Simulation summary

At the DFT-PBEsol level, Li₂InAlS₄ in #82 shows a compression modulus of 43 GPa.
According to DFT-PBEsol, SrCaAu₂P₂ in #44 has a compression modulus of 74 GPa.
According to SevenNet-l3i5 (machine-learned potential), MgCdPb₂N₄ in #82 has a compression modulus of 101 GPa.
At the PET-OMat-S (machine-learned potential) level, LaZr3 in P-6m2 shows a compression modulus of 62 GPa.
According to Stillinger-Weber (force field), Zn₅SeTe₄ in #82 has a compression modulus of 62 GPa.
At the DFT-PBEsol level, In₄AlAsP₄ in #160 shows a compression modulus of 68 GPa.
According to DFT-PBEsol, Ti₂MoSn in #123 has a compression modulus of 151 GPa.
According to DFT-HSE06, MoPt2Ag in P4/mmm has a compression modulus of 202 GPa.
According to DFT-HSE06, Ni3Zn3Ge in R-3m has a compression modulus of 135 GPa.
According to DFT-PBEsol, VNbCN in #166 has a compression modulus of 315 GPa.
At the DFT-PBEsol level, Ba₂AlTaO₆ in #225 shows a compression modulus of 176 GPa.
At the GFN1-xTB (tight binding) level, Cu₂ZnI₄ in #121 shows a compression modulus of 20 GPa.
At the DFT-PBEsol level, Nb₂WMo in #35 shows a compression modulus of 236 GPa.
According to DFT (LDA), CoAl₂ in #139 has a compression modulus of 162 GPa.
According to DFT-r2SCAN, Sr₅Mg₃Ge₄ in #215 has a compression modulus of 35 GPa.
According to DFT-PBEsol, InNiSb in F-43m has a compression modulus of 96 GPa.
At the PET-MAD-S 1.6 (machine-learned potential) level, Rb2K2Ag2AsP in Pm shows a compression modulus of 23 GPa.
At the PET-MAD-S 1.6 (machine-learned potential) level, CuPF₆ in #225 shows a compression modulus of 39 GPa.
At the DFT-r2SCAN level, GdAuZn2Ga in I-4m2 shows a compression modulus of 94 GPa.
At the rVV10 level, Ti₂SSeTe₂ in #6 shows a compression modulus of 34 GPa.
According to DFT-PBEsol, RbAgZnS₂ in #15 has a compression modulus of 46 GPa.
According to PET-OMat-S (machine-learned potential), MnCN₂ in #187 has a compression modulus of 116 GPa.
According to DFT-PBEsol, Ca₃YAl₈ in #156 has a compression modulus of 65 GPa.
At the rVV10 level, Hf2S2SeTe in P3m1 shows a compression modulus of 34 GPa.
According to SG4, AgRhS₂ in #164 has a compression modulus of 117 GPa.
At the DFT-PBEsol level, BaZnAg₃ in #107 shows a compression modulus of 57 GPa.
At the PET-OMat-S (machine-learned potential) level, Sr2AuAl in R3m shows a compression modulus of 19 GPa.
At the DFT-PBEsol level, Mn₂FeSi in #216 (remark: not the ground state; doubtful) shows a compression modulus of 256 GPa.
At the MACE-MPA-0 (machine-learned potential) level, GaAlBSbP₂ in #5 shows a compression modulus of 75 GPa.
At the DFT (LDA) level, Sr₃As₂ in #164 shows a compression modulus of 41 GPa.
According to DFT-PBEsol, RbSnSb in #160 has a compression modulus of 23 GPa.
At the PET-OMat-S (machine-learned potential) level, YTiWIr₂ in #119 shows a compression modulus of 166 GPa.